Compound & Symmetry & Theory & Result \\
\hline
Ag₅LiCl₈ & I4̄ & r2SCAN meta-GGA & plasma frequency 1.76 eV; root mean square (RMS) electron velocity on the Fermi surface 2.02 ×10⁵ m/s; interconnect figure of merit ρλ 34.8 ×10⁻¹⁶ Ω m²; lowest plasma frequency ωp 1.13 eV; plasma frequency along the direction where it is highest 2.00 eV; ρ0λ along the best axis 27.0 ×10⁻¹⁶ Ω m² \\
Fe₃Mg₂Ge₄ & Fmmm & r2SCAN meta-GGA & plasma frequency 2.42 eV; root mean square (RMS) electron velocity on the Fermi surface 2.69 ×10⁵ m/s; interconnect figure of merit ρλ 26.4 ×10⁻¹⁶ Ω m²; lowest plasma frequency ωp 1.47 eV; plasma frequency along the direction where it is highest 3.01 eV; ρ0λ along the best axis 18.9 ×10⁻¹⁶ Ω m² \\
Mg2PdSn2 & C2/m & r2SCAN meta-GGA & plasma frequency 4.05 eV; root mean square (RMS) electron velocity on the Fermi surface 7.21 ×10⁵ m/s; interconnect figure of merit ρλ 23.5 ×10⁻¹⁶ Ω m²; lowest plasma frequency ωp 3.36 eV; plasma frequency along the direction where it is highest 4.88 eV; ρ0λ along the best axis 17.6 ×10⁻¹⁶ Ω m² \\
o-MAX AlMo₂TiC₂ & - & r2SCAN meta-GGA & plasma frequency 3.32 eV; root mean square (RMS) electron velocity on the Fermi surface 3.21 ×10⁵ m/s; interconnect figure of merit ρλ 15.5 ×10⁻¹⁶ Ω m²; lowest plasma frequency ωp 2.42 eV; plasma frequency along the direction where it is highest 3.69 eV; ρ0λ along the best axis 12.2 ×10⁻¹⁶ Ω m² \\
In₄Ag₂PtBa & R3̄m & r2SCAN meta-GGA & plasma frequency 5.01 eV; root mean square (RMS) electron velocity on the Fermi surface 7.90 ×10⁵ m/s; interconnect figure of merit ρλ 16.5 ×10⁻¹⁶ Ω m²; lowest plasma frequency ωp 1.99 eV; plasma frequency along the direction where it is highest 5.98 eV; ρ0λ along the best axis 12.0 ×10⁻¹⁶ Ω m² \\
CaLaPd2In4 & Amm2 & r2SCAN meta-GGA & plasma frequency 3.60 eV; root mean square (RMS) electron velocity on the Fermi surface 5.12 ×10⁵ m/s; interconnect figure of merit ρλ 20.8 ×10⁻¹⁶ Ω m²; lowest plasma frequency ωp 3.45 eV; plasma frequency along the direction where it is highest 3.70 eV; ρ0λ along the best axis 20.0 ×10⁻¹⁶ Ω m² \\
V2MoCr & F-43m & r2SCAN meta-GGA & plasma frequency 7.12 eV; root mean square (RMS) electron velocity on the Fermi surface 5.23 ×10⁵ m/s; interconnect figure of merit ρλ 5.85 ×10⁻¹⁶ Ω m² \\
AlSrF₆ & Fm3̄m & r2SCAN meta-GGA & plasma frequency 0.88 eV; root mean square (RMS) electron velocity on the Fermi surface 0.58 ×10⁵ m/s; interconnect figure of merit ρλ 39.3 ×10⁻¹⁶ Ω m²; current spin polarization -100 % \\
Hf2ZnSi & P21/m & r2SCAN meta-GGA & plasma frequency 4.15 eV; root mean square (RMS) electron velocity on the Fermi surface 4.82 ×10⁵ m/s; interconnect figure of merit ρλ 14.3 ×10⁻¹⁶ Ω m²; lowest plasma frequency ωp 2.69 eV; plasma frequency along the direction where it is highest 5.68 eV; ρ0λ along the best axis 7.39 ×10⁻¹⁶ Ω m² \\
LiMn3S4F2 & P-3m1 & r2SCAN+rVV10 & plasma frequency 2.11 eV; root mean square (RMS) electron velocity on the Fermi surface 3.54 ×10⁵ m/s; interconnect figure of merit ρλ 46.1 ×10⁻¹⁶ Ω m²; lowest plasma frequency ωp 0.08 eV; plasma frequency along the direction where it is highest 2.58 eV; ρ0λ along the best axis 30.8 ×10⁻¹⁶ Ω m² \\
InRu₅Si₄ & P4/mmm & r2SCAN meta-GGA & plasma frequency 4.97 eV; root mean square (RMS) electron velocity on the Fermi surface 7.89 ×10⁵ m/s; interconnect figure of merit ρλ 16.5 ×10⁻¹⁶ Ω m²; lowest plasma frequency ωp 3.51 eV; plasma frequency along the direction where it is highest 5.56 eV; ρ0λ along the best axis 13.3 ×10⁻¹⁶ Ω m² \\
Pt₃La₆C & P2₁/c & r2SCAN meta-GGA & plasma frequency 1.64 eV; root mean square (RMS) electron velocity on the Fermi surface 1.84 ×10⁵ m/s; interconnect figure of merit ρλ 36.7 ×10⁻¹⁶ Ω m²; lowest plasma frequency ωp 1.32 eV; plasma frequency along the direction where it is highest 1.80 eV; ρ0λ along the best axis 31.8 ×10⁻¹⁶ Ω m² \\
Ru₂MnCr & Amm2 & r2SCAN meta-GGA & plasma frequency 3.47 eV; root mean square (RMS) electron velocity on the Fermi surface 3.02 ×10⁵ m/s; interconnect figure of merit ρλ 13.3 ×10⁻¹⁶ Ω m²; lowest plasma frequency ωp 2.11 eV; plasma frequency along the direction where it is highest 4.00 eV; ρ0λ along the best axis 9.94 ×10⁻¹⁶ Ω m² \\
AlAuCuZr & P6̄m2 & r2SCAN meta-GGA & plasma frequency 3.00 eV; root mean square (RMS) electron velocity on the Fermi surface 3.43 ×10⁵ m/s; interconnect figure of merit ρλ 21.9 ×10⁻¹⁶ Ω m²; lowest plasma frequency ωp 2.33 eV; plasma frequency along the direction where it is highest 3.29 eV; ρ0λ along the best axis 21.2 ×10⁻¹⁶ Ω m² \\
ZnRuTa & Cmcm & r2SCAN meta-GGA & plasma frequency 5.00 eV; root mean square (RMS) electron velocity on the Fermi surface 6.48 ×10⁵ m/s; interconnect figure of merit ρλ 13.7 ×10⁻¹⁶ Ω m²; lowest plasma frequency ωp 3.20 eV; plasma frequency along the direction where it is highest 6.29 eV; ρ0λ along the best axis 9.51 ×10⁻¹⁶ Ω m² \\
YMgBi2 & P4/nmm & r2SCAN+rVV10 & plasma frequency 4.03 eV; root mean square (RMS) electron velocity on the Fermi surface 8.02 ×10⁵ m/s; interconnect figure of merit ρλ 27.3 ×10⁻¹⁶ Ω m²; lowest plasma frequency ωp 1.98 eV; plasma frequency along the direction where it is highest 4.73 eV; ρ0λ along the best axis 20.5 ×10⁻¹⁶ Ω m² \\
PtBi₂LiO₆ & P2₁/c & r2SCAN meta-GGA & plasma frequency 1.39 eV; root mean square (RMS) electron velocity on the Fermi surface 1.47 ×10⁵ m/s; interconnect figure of merit ρλ 40.8 ×10⁻¹⁶ Ω m²; lowest plasma frequency ωp 1.13 eV; plasma frequency along the direction where it is highest 1.64 eV; ρ0λ along the best axis 32.0 ×10⁻¹⁶ Ω m² \\
Fe₂NbHf₃ & P4/mmm & r2SCAN meta-GGA & plasma frequency 3.72 eV; root mean square (RMS) electron velocity on the Fermi surface 4.04 ×10⁵ m/s; interconnect figure of merit ρλ 15.3 ×10⁻¹⁶ Ω m²; lowest plasma frequency ωp 1.71 eV; plasma frequency along the direction where it is highest 4.40 eV; ρ0λ along the best axis 11.2 ×10⁻¹⁶ Ω m² \\
Zn₃PtSc & Pm3̄m & r2SCAN meta-GGA & plasma frequency 3.12 eV; root mean square (RMS) electron velocity on the Fermi surface 3.56 ×10⁵ m/s; interconnect figure of merit ρλ 20.4 ×10⁻¹⁶ Ω m² \\
Ga₃Ir₂RhMg₃ & P6̄2m & r2SCAN meta-GGA & plasma frequency 5.49 eV; root mean square (RMS) electron velocity on the Fermi surface 7.09 ×10⁵ m/s; interconnect figure of merit ρλ 12.2 ×10⁻¹⁶ Ω m²; lowest plasma frequency ωp 3.78 eV; plasma frequency along the direction where it is highest 6.17 eV; ρ0λ along the best axis 10.1 ×10⁻¹⁶ Ω m² \\
Y3ZnIn3 & C2/m & r2SCAN meta-GGA & plasma frequency 2.45 eV; root mean square (RMS) electron velocity on the Fermi surface 3.59 ×10⁵ m/s; interconnect figure of merit ρλ 31.3 ×10⁻¹⁶ Ω m²; lowest plasma frequency ωp 2.17 eV; plasma frequency along the direction where it is highest 2.78 eV; ρ0λ along the best axis 25.7 ×10⁻¹⁶ Ω m² \\
Ni₃MgSi₂ & P6₃/mmc & r2SCAN meta-GGA & plasma frequency 5.55 eV; root mean square (RMS) electron velocity on the Fermi surface 5.90 ×10⁵ m/s; interconnect figure of merit ρλ 10.5 ×10⁻¹⁶ Ω m²; lowest plasma frequency ωp 4.33 eV; plasma frequency along the direction where it is highest 6.06 eV; ρ0λ along the best axis 9.26 ×10⁻¹⁶ Ω m² \\
Bi₆AuRh & C2/m & r2SCAN+rVV10 & plasma frequency 3.15 eV; root mean square (RMS) electron velocity on the Fermi surface 4.62 ×10⁵ m/s; interconnect figure of merit ρλ 25.5 ×10⁻¹⁶ Ω m²; lowest plasma frequency ωp 3.06 eV; plasma frequency along the direction where it is highest 3.30 eV; ρ0λ along the best axis 23.1 ×10⁻¹⁶ Ω m² \\
Ir₉Sc₂Y & R3̄m & r2SCAN meta-GGA & plasma frequency 3.11 eV; root mean square (RMS) electron velocity on the Fermi surface 2.35 ×10⁵ m/s; interconnect figure of merit ρλ 13.2 ×10⁻¹⁶ Ω m²; lowest plasma frequency ωp 3.00 eV; plasma frequency along the direction where it is highest 3.32 eV; ρ0λ along the best axis 12.4 ×10⁻¹⁶ Ω m² \\
Al₃Zn & R3̄m & r2SCAN meta-GGA & plasma frequency 10.53 eV; root mean square (RMS) electron velocity on the Fermi surface 14.1 ×10⁵ m/s; interconnect figure of merit ρλ 6.51 ×10⁻¹⁶ Ω m²; lowest plasma frequency ωp 10.52 eV; plasma frequency along the direction where it is highest 10.56 eV; ρ0λ along the best axis 6.44 ×10⁻¹⁶ Ω m² \\
ZnCo₄Ti₅ & P4/mmm & r2SCAN meta-GGA & plasma frequency 2.57 eV; root mean square (RMS) electron velocity on the Fermi surface 2.32 ×10⁵ m/s; interconnect figure of merit ρλ 20.9 ×10⁻¹⁶ Ω m²; lowest plasma frequency ωp 0.61 eV; plasma frequency along the direction where it is highest 3.12 eV; ρ0λ along the best axis 14.5 ×10⁻¹⁶ Ω m² \\
Zn₃RhNi₂Zr₃ & P6̄2m & r2SCAN meta-GGA & plasma frequency 3.40 eV; root mean square (RMS) electron velocity on the Fermi surface 3.26 ×10⁵ m/s; interconnect figure of merit ρλ 14.6 ×10⁻¹⁶ Ω m²; lowest plasma frequency ωp 3.21 eV; plasma frequency along the direction where it is highest 3.76 eV; ρ0λ along the best axis 12.3 ×10⁻¹⁶ Ω m² \\
Ta₁₂O₂₉ & C2/m & r2SCAN meta-GGA & plasma frequency 1.31 eV; root mean square (RMS) electron velocity on the Fermi surface 1.98 ×10⁵ m/s; interconnect figure of merit ρλ 65.1 ×10⁻¹⁶ Ω m²; lowest plasma frequency ωp 0.75 eV; plasma frequency along the direction where it is highest 1.85 eV; ρ0λ along the best axis 39.8 ×10⁻¹⁶ Ω m² \\
Pt₉Sc₂Y & P4/mmm & r2SCAN meta-GGA & plasma frequency 4.46 eV; root mean square (RMS) electron velocity on the Fermi surface 3.99 ×10⁵ m/s; interconnect figure of merit ρλ 11.4 ×10⁻¹⁶ Ω m²; lowest plasma frequency ωp 4.02 eV; plasma frequency along the direction where it is highest 4.66 eV; ρ0λ along the best axis 10.6 ×10⁻¹⁶ Ω m² \\
Fe₂WV₃ & Cmmm & r2SCAN meta-GGA & plasma frequency 4.14 eV; root mean square (RMS) electron velocity on the Fermi surface 3.45 ×10⁵ m/s; interconnect figure of merit ρλ 11.4 ×10⁻¹⁶ Ω m²; lowest plasma frequency ωp 4.05 eV; plasma frequency along the direction where it is highest 4.27 eV; ρ0λ along the best axis 10.5 ×10⁻¹⁶ Ω m² \\
Tl₂Pd₃Se₂ & R3̄m & r2SCAN meta-GGA & plasma frequency 3.02 eV; root mean square (RMS) electron velocity on the Fermi surface 3.89 ×10⁵ m/s; interconnect figure of merit ρλ 22.8 ×10⁻¹⁶ Ω m²; lowest plasma frequency ωp 2.85 eV; plasma frequency along the direction where it is highest 3.10 eV; ρ0λ along the best axis 21.9 ×10⁻¹⁶ Ω m² \\
Pb₂LiBr₆ & Pnnm & r2SCAN+rVV10 & plasma frequency 1.34 eV; root mean square (RMS) electron velocity on the Fermi surface 1.70 ×10⁵ m/s; interconnect figure of merit ρλ 51.0 ×10⁻¹⁶ Ω m²; lowest plasma frequency ωp 1.04 eV; plasma frequency along the direction where it is highest 1.62 eV; ρ0λ along the best axis 32.5 ×10⁻¹⁶ Ω m² \\